Calculated properties

## I4/mmm Sr3Ti2O7(001) on I4/mcm SrS2(100), fit 2
r2SCAN+rVV10 results
work of separation: 0.624 J/m²
shortest distance across: 2.65 Å
interface dipole: -2.01 eV

## tetragonal BaSe3(100) with a cubic RbAu(110) overlayer
r2SCAN+rVV10 results
work of separation: 1.03 J/m²
shortest distance across: 2.44 Å
interface dipole: -2.72 eV

## Cr(110) on TaC(001) (rock salt structure)
r2SCAN+rVV10 results
work of separation: 3.16 J/m²
work of adhesion (at most twice the metal's surface energy): 3.16 J/m²
contact angle: 89.5 degrees
spacing: 1.76 Å

## rhombohedral NaTlO2(10-11) with an orthorhombic Cs2P3(111) overlayer
r2SCAN+rVV10 results
work of separation: 0.569 J/m²
shortest distance across: 2.73 Å
interface dipole: -1.10 eV

## film of Ir(111) on polar orthorhombic hafnia-type HfO2(100)
r2SCAN+rVV10 results
remark: this method failed a lab check: a work of adhesion's change between two substrates
work of separation: 1.61 J/m²
work of adhesion (at most twice the metal's surface energy): 1.61 J/m²
contact angle: 116 degrees

## Imma SiB3(100) on Fm-3m KCl(100)
r2SCAN+rVV10 results
work of separation: 0.437 J/m²
shortest distance across: 1.94 Å
interface dipole: 2.66 eV

## orthorhombic AuSn4(010) with a rhombohedral Ni3S2(10-11) overlayer
r2SCAN+rVV10 results
work of separation: 0.865 J/m²
shortest distance across: 2.65 Å
contact potential: 0.332 eV

## cubic CaO(100) with an orthorhombic ScAlO3(100) overlayer
r2SCAN+rVV10 results
work of separation: 0.997 J/m²
shortest distance across: 2.01 Å
interface dipole: 1.40 eV

## tetragonal MoSi2(110) with a hexagonal NbSe2(0001) overlayer
r2SCAN+rVV10 results
work of separation: 1.29 J/m²
shortest distance across: 2.48 Å
contact potential: 1.56 eV

## W(110) (Im-3m) with a hexagonal Dy(0001) overlayer
r2SCAN+rVV10 results
work of separation: 3.66 J/m²
shortest distance across: 2.82 Å
contact potential: -1.63 eV

## hexagonal TaB2(0001) with a tetragonal NbTe4(111) overlayer, fit 2
r2SCAN+rVV10 results
work of separation: 2.67 J/m²
shortest distance across: 2.74 Å
contact potential: -0.465 eV

## orthorhombic BaMgF4(010) with a rhombohedral Bi(0001) overlayer
r2SCAN+rVV10 results
remark: this method failed a lab check: work of separation
work of separation: 0.255 J/m²